Computed values

| crystal | space group | method | remark | effective mass of electrons [m_e] |
|---|---|---|---|---|
| Al₄P₂BiAs | #82 | WC | - | 0.25 |
| BaVF₆ | #148 | r²SCAN | doubtful | 7.70 |
| Sr₃BeN₂O | #123 | LDA | - | 0.29 |
| In₂Al₃P₂As₃ | #44 | TASK | - | 0.37 |
| ZnAl₄As₄Se | #160 | HSE06 | - | 0.33 |
| ZnCd3O8 | R-3 | r²SCAN | - | 1.40 |
| SrZnO2 | Cmcm | WC | - | 0.30 |
| HBiSe₂O₆ | #9 | LDA | doubtful | 1.37 |
| InRhBr₆ | #5 | vdW-DF-cx | doubtful | 1.87 |
| Cs3H2F | I4/mmm | WC | - | 0.49 |
| BaSr2V2O8 | R3m | r²SCAN | - | 2.19 |
| CsBi₂F₇ | #65 | PBEsol | - | 0.58 |